DFT results

PW91 gives IrCu2 (I4/mmm) a density of states within about 0.2 eV of the Fermi level of 0.872 states/eV per atom and a mean Fermi velocity of 3.794 10⁵ m/s.
r²SCAN gives YPd2Si2 (I4/mmm) a density of states within about 0.2 eV of the Fermi level of 0.456 states/eV per atom, a Drude plasma energy (mean over directions) of 5.567 eV, a Drude plasma energy (in the basal plane) of 4.720 eV, a Drude plasma energy (along c) of 6.958 eV, a resistivity times mean free path, ρλ (mean over directions) of 11.32 10⁻¹⁶ Ω m² and a resistivity times mean free path, ρλ (in the basal plane) of 15.13 10⁻¹⁶ Ω m².
GGA-PBEsol gives tetragonal diplatinum silicide (P = 2 GPa) a density of states within about 0.2 eV of the Fermi level of 0.249 states/eV per atom, a mean Fermi velocity of 10.52 10⁵ m/s, a Drude plasma energy (mean over directions) of 7.240 eV, a Drude plasma energy (in the basal plane) of 6.044 eV, a Drude plasma energy (along c) of 9.176 eV and a resistivity times mean free path, ρλ (mean over directions) of 10.87 10⁻¹⁶ Ω m².
GGA-PBEsol gives RuCoSi2 (P4/mmm) a density of states within about 0.2 eV of the Fermi level of 0.457 states/eV per atom, a mean Fermi velocity of 3.869 10⁵ m/s, a shear modulus (Hill average) of 89.83 GPa, a Young's modulus (Hill average) of 241.2 GPa, an elastic constant C11 of 392.7 GPa and an elastic constant C12 of 203.7 GPa.
LDA gives rocksalt indium(II) telluride (P = 3 GPa) a density of states within about 0.2 eV of the Fermi level of 0.411 states/eV per atom and a mean Fermi velocity of 11.16 10⁵ m/s.
PBE+SOC predicts that CdIn2 (Fm-3m) has a density of states within about 0.2 eV of the Fermi level of 0.412 states/eV per atom.
GGA-PBEsol gives TaNbMo2 (P4/mmm) a density of states within about 0.2 eV of the Fermi level of 0.606 states/eV per atom, a mean Fermi velocity of 6.985 10⁵ m/s, a shear modulus (Hill average) of 89.95 GPa, a Young's modulus (Hill average) of 240.0 GPa, an elastic constant C11 of 414.1 GPa and an elastic constant C12 of 158.3 GPa.
LDA gives In2PAs (R-3m) a density of states within about 0.2 eV of the Fermi level of 0.532 states/eV per atom and a mean Fermi velocity of 7.380 10⁵ m/s.